DFT results

| crystal | symmetry | system | functional | result |
|---|---|---|---|---|
| NbVW₂Ge₄Si₄ | Pmmm, No. 47 | SL with (m, n) = (1, 1) | PBE | mean Nb–neighbor distance (10 nearest neighbors) 2.704 Å |
| ordered Ta₀.₅Nb₀.₅WGeSi₃ | Pc, No. 7 | SL with (m, n) = (2, 2) | r2SCAN | mean Nb–neighbor distance (10 nearest neighbors) 2.694 Å; mean Ta–neighbor distance (10 nearest neighbors) 2.696 Å |